DFT results

| Compound | Space group | Case | Functional | WF [eV] |
|---|---|---|---|---|
| (100) Sc₄Ir₇Ge₆ surface | Im3̄m | terminated by half a layer of Sc₄Ir₂, with Ge beneath | DFT (r2SCAN) | 3.55 |
| (101̄2) TmCuGe surface | P6₃/mmc | CuGe-terminated, with 2 Tm beneath | DFT (r2SCAN) | 3.48 |